First-principles data

When Ca1 Pb1 Pd1 in P6̄2m is calculated with r²SCAN, the relative increase in electrical resistivity with temperature at 300 K is 0.34 % per K, the electrical resistivity at 77 K is 8.9 uOhm cm, the 8 nm wire resistivity at 300 K along the best of three axes is 48 uOhm cm, the electronic mean free path λ at T = 300 K weighted by contribution to the current is 6.2 nm, the Drude relaxation time at 300 K is 8.5 fs and the κe (Wiedemann–Franz, 300 K) is 18 W/m-K. When Al4 C4 Hf1 in P3̄m1 is calculated with r²SCAN, the relative increase in electrical resistivity with temperature at 300 K is 0.47 % per K, the electrical resistivity at 77 K is 10 uOhm cm, the 8 nm wire resistivity at 300 K along the best of three axes is 110 uOhm cm, the electronic mean free path λ at T = 300 K weighted by contribution to the current is 6.4 nm, the Drude relaxation time at 300 K is 15 fs and the κe (Wiedemann–Franz, 300 K) is 6.7 W/m-K.